gaseous Mo(CO)4(PF3)⁺, doublet, cation of: tetracarbonyl(trifluorophosphine)molybdenum by ωB97X-D3(BJ) → widest C–Mo–P angle 179 degrees